First-principles data

Task: estimate the SOGGA result for orthorhombic Zr6NiSi5 (space group Amm2) (middle one of the dopant pairs) (remark: doubtful: it includes the strain energy of another functional's geometry).
Answer: pair interaction energy E_int (negative values indicate attraction) 0.425 eV

Task: estimate the r²SCAN result for the (010) surface of ScInGa2N4 (space group C2/m) (7.8 Å film).
Answer: average nearest-neighbor distance 2.072 angstrom, geometric slab thickness excluding atomic radii 6.585 angstrom and closest atom–atom distance 2.011 angstrom